v2-sregTM run on AlTaO4 (aluminum tantalum oxide) (space group P1, no. 1) finished: computed band gap = 3.08 eV
DFT-r2SCAN run on Sr2B2SiO7 (space group P-421m) finished: heat of formation = -3.05 eV/atom
DFT-PBEsol run on In3Al2P4Sb (space group R3m, no. 160) finished: heat of formation = -0.23 eV/atom
MACE-MPA-0 (machine-learned potential) run on orthorhombic CaVO3 (space group Pnma) finished: volume = 11.3 Å^3/atom
DD-RSH-CAM run on β-PbO (space group Pbcm, no. 57) finished: median optical excitation energy = 6.247 eV
DFT-PBEsol run on Ru6Pd5Ni (space group Immm) finished: volume = 13.6 Å^3/atom
rVV10 run on C5H4N2O3S2 (space group P-1, no. 2), at 1 gigapascals (remark: without LO-TO splitting) finished: highest Γ-point phonon frequency = 3412 cm-1
GAM run on PdCo2Ge2 (palladium cobalt germanide) (space group P4/mbm, no. 127) finished: volume = 12.7 Å^3/atom